4H-SiC (No. 186), pair made of boron incorporated on the silicon sublattice and fluorine incorporated on the carbon sublattice, 4H polytype, charge +1, spin 1/2, on the hexagonal site of Si and the quasi-cubic site of C, about C1 symmetry, nucleus: Si with 3 C at 1.84 to 1.85 Å, with the most spin by r2SCAN on HSE06 geometries (remark: this charge is never the stable one; the isotropic part lacks core polarization) → ²⁹Si isotropic hf coupling (A$_{xx}$ + A$_{yy}$ + A$_{zz}$)/3 -323 MHz, anisotropic part b of the silicon-29 hyperfine interaction (where A∥ = a + 2b) -59.4 MHz